- sulfur incorporated at one Si lattice site 2.5 Å beneath the Si-terminated (112) surface of MoSi2 (tetragonal): RPBE on rescaled rev-vdW-DF2 geometries (remark: the same calculation in rev-vdW-DF2 missed its lab check on pure metals) substitutional formation energy E_f (μ_S from gaseous H2S minus H2, μ_Si from bulk solid Si) 1.39 eV, segregation energy ΔE_seg referenced to a like site 4.4 Å beneath the surface (negative values favour this site) -0.05 eV
- Ge in place of one Rh atom 3.7 Å below the Rh(100) surface: RPBE on rescaled rev-vdW-DF2 geometries (remark: the same calculation in rev-vdW-DF2 missed its lab check on pure metals) ΔE_sub (Ge from Ge(s), Rh to Rh(s)) -0.59 eV